According to r2SCAN meta-GGA, CsRe<sub>3</sub>O<sub>6</sub>F<sub>10</sub> [P-1, #2] has a bandgap pressure coefficient α<sub>P</sub> of -72.2 meV/GPa, a computed band gap volume deformation potential of 0.71 eV, a computed logarithmic volume derivative of the minimum direct bandgap of 0.62 eV and an inverse volume compressibility of 9.8 GPa.

At the r2SCAN meta-GGA level, theta-Al<sub>2</sub>O<sub>3</sub> shows a bandgap pressure coefficient α<sub>P</sub> of 44.8 meV/GPa, a computed band gap volume deformation potential of -9.13 eV, a computed logarithmic volume derivative of the minimum direct bandgap of -9.99 eV and an inverse volume compressibility of 204 GPa. Experiment gives Al2O3 (phase not stated) a bulk modulus of 255 GPa.

At the r2SCAN meta-GGA level, H$_{7}$Mg$_{3}$Mn [P6$_{3}$/mmc] shows a bandgap pressure coefficient α<sub>P</sub> of 8.4 meV/GPa, a computed band gap volume deformation potential of -0.57 eV, a computed logarithmic volume derivative of the minimum direct bandgap of -0.57 eV and an inverse volume compressibility of 67.9 GPa.

At the r2SCAN meta-GGA level, MgTeO<sub>4</sub> [P2<sub>1</sub>/c, #14] shows a bandgap pressure coefficient α<sub>P</sub> of 42.5 meV/GPa, a computed band gap volume deformation potential of -6.17 eV, a computed logarithmic volume derivative of the minimum direct bandgap of -6.17 eV and an inverse volume compressibility of 145 GPa.